Simulation summary

crystal	space group	case	theory	remark	ionization energy [eV]
monoclinic PrSc3(BO3)4	-	(1 0 -2) face, terminated by half a plane of B4O12 over PrSc3, from the bulk band edges	HSE06	4f levels left out	8.67
tetragonal Cd4TeSeS2	I-42m, #121	(1 1 0) face, terminated by Cd2TeSe over Cd, from the bulk band edges	HSE06	-	6.31
orthorhombic Sr2LaCu2GaO7	Ima2, #46	(3 1 0) face, terminated by Cu over Sr, from the bulk band edges	HSE06	-	5.09
monoclinic LiBa2GaS4	P21/m, #11	(1 0 -4) face, terminated by half a plane of LiBa2GaS4 over LiBa2GaS4, from the bulk band edges	HSE06	-	4.94
tetragonal AuI	P42/ncm, #138	(1 0 1) face, terminated by half a plane of Au over I, from the bulk band edges	r2SCAN+rVV10	-	5.39
tetragonal In3GaSb4	I-42m, #121	(1 0 1) face, terminated by In over Sb, from the bulk band edges	HSE06	-	4.81
NiSi64	P-43m	(110) surface, ending in NiSi16 over 16 Si, from the bulk band edges	HSE06	-	5.14
cubic InGa3As4	P-43m, #215	(1 1 0) face, terminated by Ga2As2 over InGaAs2, from the bulk band edges	HSE06	-	5.32